| Formula | Space group | Case | Method | Remark | E_vac − E_CBM [eV] |
|---|---|---|---|---|---|
| (11-20)-oriented CsLuTe2 surface | #166 | t_film = 6.6 Å | hybrid DFT (HSE06) | - | 2.36 |
| SrReO3 | C2/m | (100) surface, 12.3 Å film | hybrid DFT (HSE06) | - | 2.12 |
| (100)-oriented ordered Hg0.5Zn0.5Te surface | #33 | t_film = 3.8 Å | vdW-DF-C09 | - | 3.60 |
| pucherite (BiO4V) | - | (010) surface, t_film = 11.9 Å | DFT-PBEsol | - | 4.91 |
| (100)-oriented AuBiCaSe3 surface | #11 | t_film = 15.1 Å | HSEsol | - | 4.23 |
| (11-20)-oriented CdS2SeZn2 surface | #160 | t_film = 7.9 Å | DFT (LDA) | - | 4.29 |
| CsRb4Br5 | I4/mmm | (110) surface, 6.9 Å film | DFT-PBEsol | - | 1.47 |
| (010)-oriented CsH2N surface | #11 | t_film = 10.4 Å | SCAN | - | 0.90 |
| (010)-oriented AsFrH surface | #12 | t_film = 11.5 Å | DFT (r2SCAN) | - | 1.54 |
| (11-20)-oriented Hg2Se3Zn surface | #156 | t_film = 8.4 Å | hybrid DFT (HSE06) | - | 4.34 |
| (11-20)-oriented AuBa2P surface | #166 | t_film = 4.6 Å | r²SCAN+D3(BJ) | - | 1.85 |
| (110)-oriented Cl3FrTl surface | #225 | t_film = 15.6 Å | DFT-PBEsol | - | 4.94 |
| (010)-oriented Ag2RaS4Sn surface | #23 | t_film = 14.5 Å | SCAN+rVV10 | - | 4.22 |
| (110)-oriented AtFr surface | #221 | t_film = 6.6 Å | hybrid DFT (HSE06) | - | 1.90 |
| (010)-oriented Cd2K2O4Sr surface | #12 | t_film = 5.6 Å | DFT (LDA) | - | 2.77 |
| FNbO3Rb2 | - | (100)-oriented slab, thickness ~10 Å, K replacing the outermost Rb atoms | HSEsol | - | 3.03 |
| (100)-oriented Al2GaInP4 surface | #121 | t_film = 8.4 Å | optB88-vdW | - | 4.50 |
| (010)-oriented AsGa3InN3 surface | #8 | t_film = 5.2 Å | DFT (r2SCAN) | - | 4.59 |
| (010)-oriented Mg3S2Se surface | #71 | t_film = 10.6 Å | DFT (r2SCAN) | - | 2.47 |
| (11-20)-oriented AsF6K surface | #166 | t_film = 15.0 Å | DFT-PBEsol | - | 4.24 |
| Hf3S2SeTe3 | #157 | free-standing 2D crystal, 2 monolayers | optB88-vdW | doubtful | 4.81 |
| (001)-oriented scheelite GdO4V surface | - | t_film = 11.3 Å | BEEF-vdW | - | 4.70 |
| (010)-oriented Ga2O7Ti2 surface | #14 | t_film = 9.8 Å | r²SCAN+D3(BJ)-ATM | - | 4.45 |
| CdSeSnTe | #160 | free-standing 2D crystal, 1 ML | r²SCAN+D3(BJ) | doubtful | 4.47 |
| (001)-oriented O6Si2Zr surface | #15 | t_film = 10.2 Å | DFT (r2SCAN) | - | 2.60 |
| (100)-oriented CdMg2S5Zn2 surface | #119 | t_film = 5.9 Å | r²SCAN+D3(BJ)-ATM | - | 3.37 |
| (100)-oriented Hg4MgSTe4 surface | #119 | t_film = 4.5 Å | hybrid DFT (HSE06) | - | 4.08 |
| (100)-oriented AgInSe2 surface | #33 | t_film = 14.6 Å | HISS | - | 4.64 |
| Rb2LiCrI6 | P-3m1 | (10-10) surface, 20.5 Å film | DFT (LDA) | - | 4.34 |
| (100)-oriented ClIPb surface | #129 | t_film = 7.1 Å | DFT (LDA) | - | 4.30 |
| (010)-oriented AgSTl surface | #62 | t_film = 4.3 Å | DFT-PBEsol | - | 2.61 |
| (110)-oriented N2NaTa surface | #122 | t_film = 3.8 Å | TASK | - | 1.28 |